Calculated properties

| Compound | Space group | Functional | Remark | Result |
|---|---|---|---|---|
| tetragonal Sb2 Si1 Zn1 | P4/mmm, tetragonal | MACE-MPA-0 (machine-learned potential) | doubtful: it relaxed to a cell whose proportions differ from the given one's by over 8% | lowest ω_opt(Γ) (< 0 if imaginary) -25.12 cm⁻¹ |
| orthorhombic Al1 Ga1 Ti2 | Pmm2, orthorhombic | rev-vdW-DF2 | doubtful: it includes the strain energy of another functional's geometry | E_f -0.44 eV per atom |